DFT results

V5Ni4Pt in P4/mmm was studied in r²SCAN, where its V 3d partial density of states at the Fermi level per eV per V atom equals 0.91, its Ni 3d partial density of states at the Fermi level per eV per Ni atom equals 0.66 and its Pt 5d partial density of states at the Fermi level per eV per Pt atom equals 0.22.
Hf1 Zn5 Zr6 in Immm, orthorhombic was studied in r²SCAN, where its Hf 5d partial density of states at the Fermi level per eV per Hf atom equals 1.02, its Zr 4d partial density of states at the Fermi level per eV per Zr atom equals 1.00 and its Zn 3d partial density of states at the Fermi level per eV per Zn atom equals 0.014.
Within r²SCAN, Hf1 Nb3 in Cmcm, orthorhombic is found to have a Hf 5d partial density of states at the Fermi level per eV per Hf atom of 1.01 and a Nb 4d partial density of states at the Fermi level per eV per Nb atom of 1.03.
Y4ZnAl3 in P4/mmm was studied in r²SCAN, where its Y 4d partial density of states at the Fermi level per eV per Y atom equals 0.60, its Zn 3d partial density of states at the Fermi level per eV per Zn atom equals 0.015 and its Al 3p partial density of states at the Fermi level per eV per Al atom equals 0.19.
Within r²SCAN, Pd2Cu4Au3 in C2/m is found to have a Pd 4d partial density of states at the Fermi level per eV per Pd atom of 0.29, a Cu 3d partial density of states at the Fermi level per eV per Cu atom of 0.12 and an Au 5d partial density of states at the Fermi level per eV per Au atom of 0.093.
Within r²SCAN, Cd1 Pt3 in Cmmm, orthorhombic is found to have a Pt 5d partial density of states at the Fermi level per eV per Pt atom of 0.95 and a Cd 4d partial density of states at the Fermi level per eV per Cd atom of 0.008.
La2 Pd1 Rh2 in Immm, orthorhombic was studied in r²SCAN, where its La 5d partial density of states at the Fermi level per eV per La atom equals 0.23, its La 4f partial density of states at the Fermi level per eV per La atom equals 0.021, its Rh 4d partial density of states at the Fermi level per eV per Rh atom equals 0.35 and its Pd 4d partial density of states at the Fermi level per eV per Pd atom equals 0.31.
Within r²SCAN, C6 Nb1 Ta2 Ti3 in C2/m, monoclinic is found to have a Ti 3d partial density of states at the Fermi level per eV per Ti atom of 0.41, a Ta 5d partial density of states at the Fermi level per eV per Ta atom of 0.35, a Nb 4d partial density of states at the Fermi level per eV per Nb atom of 0.52 and a C 2p partial density of states at the Fermi level per eV per C atom of 0.15.
Within r²SCAN, Al2 Au2 Ba1 in I4/mmm, tetragonal is found to have a Ba 5d partial density of states at the Fermi level per eV per Ba atom of 0.63, an Au 5d partial density of states at the Fermi level per eV per Au atom of 0.099 and an Al 3p partial density of states at the Fermi level per eV per Al atom of 0.64.
Within r2SCAN+rVV10, ordered Y3RhTe1.5S0.5 in C2/m, monoclinic is found to have an Y 4d partial density of states at the Fermi level per eV per Y atom of 0.75, a Rh 4d partial density of states at the Fermi level per eV per Rh atom of 0.13, a Te 5s partial density of states at the Fermi level per eV per Te atom of 0.009, a Te 5p partial density of states at the Fermi level per eV per Te atom of 0.12 and a S 3p partial density of states at the Fermi level per eV per S atom of 0.069.
Within r²SCAN, Au1 Ca1 In3 in P21/m, monoclinic is found to have a Ca 3d partial density of states at the Fermi level per eV per Ca atom of 0.28, an Au 5d partial density of states at the Fermi level per eV per Au atom of 0.063, an In 5s partial density of states at the Fermi level per eV per In atom of 0.088 and an In 5p partial density of states at the Fermi level per eV per In atom of 0.30.
Ag8AuZn2 in C2/m was studied in r²SCAN, where its Ag 4d partial density of states at the Fermi level per eV per Ag atom equals 0.036, its Au 5d partial density of states at the Fermi level per eV per Au atom equals 0.056 and its Zn 3d partial density of states at the Fermi level per eV per Zn atom equals 0.004.
Within r²SCAN, Ir3 Pt1 Sc2 Si4 in P-4m2, tetragonal is found to have a Sc 3d partial density of states at the Fermi level per eV per Sc atom of 0.59, an Ir 5d partial density of states at the Fermi level per eV per Ir atom of 0.25, a Pt 5d partial density of states at the Fermi level per eV per Pt atom of 0.11 and a Si 3p partial density of states at the Fermi level per eV per Si atom of 0.21.
C3 Co3 Mn4 Y2 in C2/c, monoclinic was studied in r²SCAN, where its Y 4d partial density of states at the Fermi level per eV per Y atom equals 0.20, its Mn 3d partial density of states at the Fermi level per eV per Mn atom equals 0.35, its Co 3d partial density of states at the Fermi level per eV per Co atom equals 0.72 and its C 2p partial density of states at the Fermi level per eV per C atom equals 0.098.
Within r²SCAN, SrPa4O10 in I4/mmm is found to have a Sr 4d partial density of states at the Fermi level per eV per Sr atom of 0.078, a Pa 6d partial density of states at the Fermi level per eV per Pa atom of 0.056, a Pa 5f partial density of states at the Fermi level per eV per Pa atom of 1.14 and an O 2p partial density of states at the Fermi level per eV per O atom of 0.015.
Within r²SCAN, Er1 Ge1 Rh1 in Pnma, orthorhombic is found to have an Er 5d partial density of states at the Fermi level per eV per Er atom of 0.39, a Rh 4d partial density of states at the Fermi level per eV per Rh atom of 0.36, a Ge 4s partial density of states at the Fermi level per eV per Ge atom of 0.024 and a Ge 4p partial density of states at the Fermi level per eV per Ge atom of 0.28.
Within r²SCAN, Ga2 In3 Sn4 in C2/c, monoclinic is found to have an In 5s partial density of states at the Fermi level per eV per In atom of 0.087, an In 5p partial density of states at the Fermi level per eV per In atom of 0.26, a Ga 4s partial density of states at the Fermi level per eV per Ga atom of 0.062, a Ga 4p partial density of states at the Fermi level per eV per Ga atom of 0.25, a Sn 5s partial density of states at the Fermi level per eV per Sn atom of 0.057 and a Sn 5p partial density of states at the Fermi level per eV per Sn atom of 0.32.
Within r²SCAN, In1 N2 Zr4 in Cmcm, orthorhombic is found to have a Zr 4d partial density of states at the Fermi level per eV per Zr atom of 0.54, an In 5s partial density of states at the Fermi level per eV per In atom of 0.008, an In 5p partial density of states at the Fermi level per eV per In atom of 0.14 and a N 2p partial density of states at the Fermi level per eV per N atom of 0.052.
Within r²SCAN, Ga4 Ir5 Sc1 in P4/mmm, tetragonal is found to have a Sc 3d partial density of states at the Fermi level per eV per Sc atom of 0.32, an Ir 5d partial density of states at the Fermi level per eV per Ir atom of 0.28, a Ga 4s partial density of states at the Fermi level per eV per Ga atom of 0.029 and a Ga 4p partial density of states at the Fermi level per eV per Ga atom of 0.082.
ordered RuGa0.2Al0.8 in P4/mmm, tetragonal was studied in r²SCAN, where its Ru 4d partial density of states at the Fermi level per eV per Ru atom equals 1.35, its Ga 4s partial density of states at the Fermi level per eV per Ga atom equals 0.010, its Ga 4p partial density of states at the Fermi level per eV per Ga atom equals 0.13 and its Al 3p partial density of states at the Fermi level per eV per Al atom equals 0.15.
B6 Ce5 Mn2 in R-3m, rhombohedral was studied in r²SCAN, where its Ce 5d partial density of states at the Fermi level per eV per Ce atom equals 0.30, its Ce 4f partial density of states at the Fermi level per eV per Ce atom equals 1.42, its Mn 3d partial density of states at the Fermi level per eV per Mn atom equals 0.45 and its B 2p partial density of states at the Fermi level per eV per B atom equals 0.064.
Ag6 Ca1 Y2 in P6/mmm, hexagonal was studied in r²SCAN, where its Ca 3d partial density of states at the Fermi level per eV per Ca atom equals 0.40, its Y 4d partial density of states at the Fermi level per eV per Y atom equals 1.28 and its Ag 4d partial density of states at the Fermi level per eV per Ag atom equals 0.039.
Cu1 Pt2 Sn1 in Pmmn, orthorhombic was studied in r²SCAN, where its Pt 5d partial density of states at the Fermi level per eV per Pt atom equals 0.22, its Cu 3d partial density of states at the Fermi level per eV per Cu atom equals 0.12, its Sn 5s partial density of states at the Fermi level per eV per Sn atom equals 0.075 and its Sn 5p partial density of states at the Fermi level per eV per Sn atom equals 0.29.
Pt6Cu5Au in Immm was studied in r²SCAN, where its Pt 5d partial density of states at the Fermi level per eV per Pt atom equals 0.93, its Cu 3d partial density of states at the Fermi level per eV per Cu atom equals 0.44 and its Au 5d partial density of states at the Fermi level per eV per Au atom equals 0.47.
Ag2 In2 Sr1 in I4/mmm, tetragonal was studied in r²SCAN, where its Sr 4d partial density of states at the Fermi level per eV per Sr atom equals 0.58, its Ag 4d partial density of states at the Fermi level per eV per Ag atom equals 0.058, its In 5s partial density of states at the Fermi level per eV per In atom equals 0.066 and its In 5p partial density of states at the Fermi level per eV per In atom equals 0.56.
Within r²SCAN, C3 O1 Sc8 Se3 in R-3m, rhombohedral is found to have a Sc 3d partial density of states at the Fermi level per eV per Sc atom of 0.65, a C 2p partial density of states at the Fermi level per eV per C atom of 0.056, an O 2p partial density of states at the Fermi level per eV per O atom of 0.014 and a Se 4p partial density of states at the Fermi level per eV per Se atom of 0.055.
MgAu2Zn in P4/mmm was studied in r²SCAN, where its Au 5d partial density of states at the Fermi level per eV per Au atom equals 0.051 and its Zn 3d partial density of states at the Fermi level per eV per Zn atom equals 0.005.
Ga1 Nb14 W1 in P4/mmm, tetragonal was studied in r²SCAN, where its Nb 4d partial density of states at the Fermi level per eV per Nb atom equals 1.06, its W 5d partial density of states at the Fermi level per eV per W atom equals 0.69, its Ga 4s partial density of states at the Fermi level per eV per Ga atom equals 0.11 and its Ga 4p partial density of states at the Fermi level per eV per Ga atom equals 0.33.
Within r²SCAN, Ag1 Mg2 Pd2 Sc5 in P4/mbm, tetragonal is found to have a Sc 3d partial density of states at the Fermi level per eV per Sc atom of 0.84, a Pd 4d partial density of states at the Fermi level per eV per Pd atom of 0.052 and an Ag 4d partial density of states at the Fermi level per eV per Ag atom of 0.046.
Au2 Se1 in P4/nmm, tetragonal was studied in r2SCAN+rVV10, where its Au 5d partial density of states at the Fermi level per eV per Au atom equals 0.003 and its Se 4p partial density of states at the Fermi level per eV per Se atom equals 0.004.
B1 Dy5 Ge3 in P63/mcm, hexagonal was studied in r²SCAN, where its Dy 5d partial density of states at the Fermi level per eV per Dy atom equals 0.84, its Ge 4s partial density of states at the Fermi level per eV per Ge atom equals 0.011, its Ge 4p partial density of states at the Fermi level per eV per Ge atom equals 0.43 and its B 2p partial density of states at the Fermi level per eV per B atom equals 1.13.
Within r²SCAN, Ni5ZnGa4 in P4/mmm is found to have a Ni 3d partial density of states at the Fermi level per eV per Ni atom of 0.54, a Zn 3d partial density of states at the Fermi level per eV per Zn atom of 0.011, a Ga 4s partial density of states at the Fermi level per eV per Ga atom of 0.048 and a Ga 4p partial density of states at the Fermi level per eV per Ga atom of 0.24.